crystal	system	functional	remark	result
Gd-substituted wurtzite Al0.67Sc0.33N (2.08% cation-site substitution)	0 GPa, one Al31Sc16GdN48 quasirandom supercell, spatially uniform +P to −P switching through P6_3/mmc	GGA-PBEsol	-	½ΔP on switching, c-axis component 106.9 μC cm⁻²
Sc-substituted wurtzite AlN (37.5% cation-site substitution)	0 GPa, one Al30Sc18N48 quasirandom supercell, spatially uniform +P to −P switching through P6_3/mmc	LDA	-	½ΔP on switching, c-axis component 104.5 μC cm⁻²
wurtzite AlN with Gd on 25% of the cation sites	stress-free, one quasi-random Al36Gd12N48 cell, uniform polarization reversal through the layered hexagonal structure	LDA	-	½ΔP on switching, c-axis component 114.6 μC cm⁻²
Y-substituted wurtzite GaN (16.7% cation-site substitution)	(0001)-oriented film at +3% epitaxial strain, biaxial, one Ga40Y8N48 special quasirandom structure, uniform switching through the hexagonal layered (h-BN-type) phase	r²SCAN	-	½ΔP on switching, c-axis component 107.2 μC cm⁻²
wurtzite AlN with O on 6.25% of the anion sites and compensating vacancies on 2.08% of the cation sites	stress-free, Al47N45O3 cell, uniform polarization reversal through the layered hexagonal structure	r²SCAN	-	½ΔP on switching, c-axis component 130.6 μC cm⁻²
B-substituted wurtzite AlN (8.33% cation-site substitution)	(0001)-oriented film at +2% epitaxial strain, biaxial, one Al44B4N48 special quasirandom structure, uniform switching through the hexagonal layered (h-BN-type) phase	GGA-PBEsol	-	½ΔP on switching, c-axis component 128.0 μC cm⁻²
Sc-substituted wurtzite AlN (33.3% cation-site substitution)	(0001)-oriented film at -2% epitaxial strain, biaxial, one Al32Sc16N48 special quasirandom structure, uniform switching through the hexagonal layered (h-BN-type) phase	r²SCAN	-	½ΔP on switching, c-axis component 123.6 μC cm⁻²
Ga-substituted wurtzite Al0.67Sc0.33N (8.33% cation-site substitution)	(0001)-oriented film at -3% epitaxial strain, biaxial, one Al28Sc16Ga4N48 special quasirandom structure, uniform switching through the hexagonal layered (h-BN-type) phase	r2SCAN+rVV10	-	½ΔP on switching, c-axis component 129.6 μC cm⁻²; average anion displacement during polarization switching, measured against the cations 1.256 Å; effective charge of an anion over its travel -2.91 e
wurtzite ZnO doped with Mg (50% of all cation sites), with the dopants restricted to alternating c-planes	stress-free Zn24Mg24O48 supercell, coherent polarization reversal via the layered hexagonal structure	r2SCAN+rVV10	-	½ΔP on switching, c-axis component 79.6 μC cm⁻²; average anion displacement during polarization switching, measured against the cations 1.154 Å; effective charge of an anion over its travel -2.02 e
noncentrosymmetric orthorhombic Pca2₁ polymorph of Hf0.5Zr0.5O2	uniform switching through the tetragonal structure, (001) film, ε_biax = +2%, one quasirandom Hf16Zr16O64 cell	r²SCAN	not checked against measurements; the tetragonal structure is no minimum here, so the path may pass by others	½ΔP on switching, c-axis component 43.3 μC cm⁻²
wurtzite GaN with Mg on 2.08% of the cation sites and O on 2.08% of the anion sites	stress-free, one quasi-random Ga47MgN47O cell, uniform polarization reversal through the layered hexagonal structure	r2SCAN+rVV10	-	½ΔP on switching, c-axis component 132.5 μC cm⁻²; average anion displacement during polarization switching, measured against the cations 1.273 Å; effective charge of an anion over its travel -2.95 e
wz-GaN with Sc on 33.3% of all cation sites, added plane by plane to adjacent (0001) layers	stress-free Ga32Sc16N48 supercell, coherent polarization reversal via the layered hexagonal structure	r2SCAN+rVV10	-	½ΔP on switching, c-axis component 120.7 μC cm⁻²; average anion displacement during polarization switching, measured against the cations 1.257 Å; effective charge of an anion over its travel -2.95 e
Gd-substituted wurtzite GaN (16.7% cation-site substitution)	(0001)-oriented film at +1% epitaxial strain, biaxial, one Ga40Gd8N48 special quasirandom structure, uniform switching through the hexagonal layered (h-BN-type) phase	r2SCAN+rVV10	-	½ΔP on switching, c-axis component 116.4 μC cm⁻²; average anion displacement during polarization switching, measured against the cations 1.201 Å; effective charge of an anion over its travel -3.02 e
wurtzite ZnO with Mg on 16.7% of the cation sites	(0001) film at 0% biaxial strain, one quasi-random Zn40Mg8O48 cell, uniform polarization reversal through the layered hexagonal structure	r2SCAN+rVV10	-	½ΔP on switching, c-axis component 84.1 μC cm⁻²; average anion displacement during polarization switching, measured against the cations 1.231 Å; effective charge of an anion over its travel -2.00 e
wurtzite Al0.67Sc0.33N with Mg on 8.33% of the cation sites and O on 8.33% of the anion sites	stress-free, one quasi-random Al28Sc16Mg4N44O4 cell, uniform polarization reversal through the layered hexagonal structure	r²SCAN	-	½ΔP on switching, c-axis component 101.2 μC cm⁻²
wurtzite AlN with Y on 16.7% of the cation sites	(0001) film at -2% biaxial strain, one quasi-random Al40Y8N48 cell, uniform polarization reversal through the layered hexagonal structure	GGA-PBEsol	-	½ΔP on switching, c-axis component 130.2 μC cm⁻²
B-substituted wurtzite GaN (16.7% cation-site substitution)	(0001)-oriented film at +3% epitaxial strain, biaxial, one Ga40B8N48 special quasirandom structure, uniform switching through the hexagonal layered (h-BN-type) phase	r²SCAN	-	½ΔP on switching, c-axis component 134.3 μC cm⁻²
Y-substituted wurtzite Al0.67Sc0.33N (8.33% cation-site substitution)	(0001)-oriented film at +2% epitaxial strain, biaxial, one Al28Sc16Y4N48 special quasirandom structure, uniform switching through the hexagonal layered (h-BN-type) phase	GGA-PBEsol	-	½ΔP on switching, c-axis component 81.3 μC cm⁻²
Gd-substituted wurtzite Al0.83Sc0.17N (4.17% cation-site substitution)	0 GPa, one Al38Sc8Gd2N48 quasirandom supercell, spatially uniform +P to −P switching through P6_3/mmc	r²SCAN	-	½ΔP on switching, c-axis component 120.8 μC cm⁻²
B-substituted wurtzite AlN (16.7% cation-site substitution)	(0001)-oriented film at +1% epitaxial strain, biaxial, one Al40B8N48 special quasirandom structure, uniform switching through the hexagonal layered (h-BN-type) phase	r2SCAN+rVV10	-	½ΔP on switching, c-axis component 138.8 μC cm⁻²; average anion displacement during polarization switching, measured against the cations 1.121 Å; effective charge of an anion over its travel -2.99 e
wurtzite GaN with Sc on 25% of the cation sites	(0001) film at 0% biaxial strain, one quasi-random Ga36Sc12N48 cell, uniform polarization reversal through the layered hexagonal structure	r2SCAN+rVV10	-	½ΔP on switching, c-axis component 121.3 μC cm⁻²; average anion displacement during polarization switching, measured against the cations 1.211 Å; effective charge of an anion over its travel -3.00 e
Gd-substituted wurtzite GaN (16.7% cation-site substitution)	0 GPa, one Ga40Gd8N48 quasirandom supercell, spatially uniform +P to −P switching through P6_3/mmc	r2SCAN+rVV10	-	½ΔP on switching, c-axis component 120.7 μC cm⁻²; average anion displacement during polarization switching, measured against the cations 1.246 Å; effective charge of an anion over its travel -2.99 e
B-substituted wurtzite Al0.67Sc0.33N (8.33% cation-site substitution)	(0001)-oriented film at 0% epitaxial strain, biaxial, one Al28Sc16B4N48 special quasirandom structure, uniform switching through the hexagonal layered (h-BN-type) phase	r²SCAN	-	½ΔP on switching, c-axis component 99.1 μC cm⁻²
wurtzite Al0.67Sc0.33N with O on 6.25% of the anion sites and compensating vacancies on 2.08% of the cation sites	stress-free, one quasi-random Al31Sc16N45O3 cell, uniform polarization reversal through the layered hexagonal structure	r²SCAN	-	½ΔP on switching, c-axis component 107.1 μC cm⁻²